DFT results

Formula	Space group	Method	L*	Redness (a*)	CIELAB b*	CIE 1976 a,b chroma
LaCu2ZnAl	I-4m2	r2SCAN	81	-2	4	5
CaMgAu2Zn2	P-3m1	r2SCAN	85	-6	20	21
Zr4PtAl	I422	r2SCAN	80	3	2	4
BaY5Zn6	Cmmm, orthorhombic	r2SCAN	77	1	0.00	1
Zr4GaSn	P4/mcc, tetragonal	r2SCAN	76	-1	2	3
Ca2Zn6In	P-3m1, trigonal	r2SCAN	89	0.00	6	6
Y4PtIn3	P4/mmm, tetragonal	r2SCAN	78	-1	-2	3
CaBi2TaO8	Cmmm, orthorhombic	r2SCAN	49	-3	-5	6